DFT results

YScGaAl3N6 (space group C2, monoclinic) / DFT-LDA / volume 10 Å³ per atom
LiPSe2 (space group Cc, monoclinic), As atom occupying a Se lattice site (As_{Se}) (2-fold site), 1 in every 16, with +2.4% equibiaxial strain parallel to (100) in the ordered crystal's frame / RPBE / net spin moment of the cell 1 μB / largest spin moment on one atom 0.157 μB
Sn2CGe (space group R3m, rhombohedral), (11-20) surface plane, 7.8 Å thick film / GGA-PBE / electron affinity 4.1 eV
In3GaTe2Se2 (space group Cm, monoclinic) / PBE+D3(BJ) / volume 31 Å³ per atom
RuCo5Al6 (space group P4/mmm, tetragonal) / GGA-PBEsol / density of states within about 0.4 eV of the Fermi level 0.450 states/eV per atom
Si2CGe (space group R3m) / GGA-PBE / volume 15 Å³ per atom
Ba2CaNBi (space group P4/mmm, tetragonal) / PET-OMAD-S (machine-learned potential) / formation energy -0.9 eV per atom
delta-tungsten mononitride (space group P-6m2, hexagonal), (11-20) surface plane, 10.0 Å thick film / GGA-PBE / density of states within about 0.2 eV of the Fermi level 0.455 states/eV per atom